compound & symmetry & case & method & remark & result \\
\hline
orthorhombic dinickel silicide & - & dilute Cr dopant & r2SCAN meta-GGA & it replaces Ni; with a chemical potential of -0.64 eV for the replaced atom & solution energy referenced to the solute's elemental chemical potential 0.25 eV \\
calcium cyanamide & R-3m & interstitial N & DD-RSH-CAM & - & (3−/2−) CTL above the VBM 5.21 eV; (3−/2−) CTL below the CBM 1.04 eV \\
GdScO3 & Pnma & (001) surface, ending in 2 O over O & r2SCAN meta-GGA & - & surface energy 1.52 J m⁻² \\
Na$_{4}$P$_{4}$O$_{8}$N$_{4}$H$_{4}$·2H$_{2}$O & C2/c & (11-1) slab, top layer H (out of PONH$_{3}$), then OH (out of NaO$_{2}$NH$_{2}$), H (out of NaO$_{2}$H), O, NaO$_{2}$ (out of NaO$_{2}$H), NaONH (out of NaO$_{2}$NH$_{2}$), PH, Na, PONH$_{2}$ (out of PONH$_{3}$) and NaPO, from the bulk band edges & HSE06 hybrid DFT & - & CBM depth below vacuum 0.35 eV \\
HfZr$_{2}$S$_{6}$ & C2/m & - & r²SCAN+rVV10 & - & E$_{exf}$ 18.0 meV Å⁻²; per-atom exfoliation energy 69 meV/atom; ionisation energy of the monolayer 6.76 eV \\
HfSb & P2$_{1}$3 & neutral Hf monovacancy, under hafnium-rich conditions & r2SCAN meta-GGA & - & formation energy without structural relaxation 2.33 eV \\
Ca$_{4}$GeN$_{4}$ & P2$_{1}$/c & Al replacing Ge & HSE06 hybrid DFT & - & (−/0) CTL above the VBM 0.75 eV; (−/0) CTL below the CBM 1.70 eV \\
ZnSiAsP & Cc & As monovacancy, growth conditions giving the lowest defect formation energy & r²SCAN with HSE06 band edges & - & formation energy (E$_{F}$ = E$_{g}$/2) 2.59 eV \\
Nb3B3C & Cmcm & (001) surface, ending in Nb3B3C over Nb3B3C & r2SCAN meta-GGA & - & outward relaxation of surface Nb atoms relative to the slab center -0.09 Å; outward relaxation of surface B atoms relative to the slab center -0.07 Å; outward relaxation of surface C atoms relative to the slab center -0.04 Å \\
Pr$_{5}$Si$_{2}$O$_{8}$(SeO$_{3}$)$_{3}$F & P-1 & N replacing O, Wyckoff position 2i (0.36, 0.67, 0.09), at the chemical potential limit that most favours the defect & r²SCAN with HSE06 band edges & - & formation energy (E$_{F}$ = E$_{g}$/2) 3.13 eV \\
Cr$_{0.25}$Mo$_{0.75}$P$_{4}$ & C2/c & random solid solution & r2SCAN meta-GGA & - & ΔE$_{mix}$ 11.6 meV/atom; Ω (regular solution model) 0.310 eV per shared site; net spin magnetic moment per atom 0.00 μ_B/atom; calculated density 4.33 g cm⁻³; deviation from Vegard's law, (V − V$_{Vegard}$)/V$_{Vegard}$ -0.4 % \\
ordered CuGa$_{0.5}$Al$_{0.5}$O$_{2}$ & P-3m1 & neutral O monovacancy, Wyckoff position 2d (1/3, 2/3, 0.09), O-rich conditions & r2SCAN meta-GGA & - & formation energy without structural relaxation 5.33 eV; total moment difference (final − initial) 0.0 μB \\